Simulation summary

Rb$_6$I$_5$ (C2/m) by r2SCAN+rVV10 → mean vibrational wavenumber of the Rb sublattice 62 1/cm, mean vibrational wavenumber of the I sublattice 53 1/cm
NaNpO$_2$(CO$_3$) (Pmn2$_1$) by DFT (r2SCAN) → mean vibrational wavenumber of the Na sublattice 158 1/cm, mean vibrational wavenumber of the Np sublattice 135 1/cm, mean vibrational wavenumber of the C sublattice 1012 1/cm, mean vibrational wavenumber of the O sublattice 465 1/cm
RhSbS4 (C2/m) by r2SCAN+rVV10 → mean vibrational wavenumber of the Rh sublattice 207 1/cm, mean vibrational wavenumber of the Sb sublattice 155 1/cm, mean vibrational wavenumber of the S sublattice 272 1/cm
LaZr$_2$F$_{11}$ (Ibam) by DFT (r2SCAN) → mean vibrational wavenumber of the La sublattice 147 1/cm, mean vibrational wavenumber of the Zr sublattice 259 1/cm, mean vibrational wavenumber of the F sublattice 278 1/cm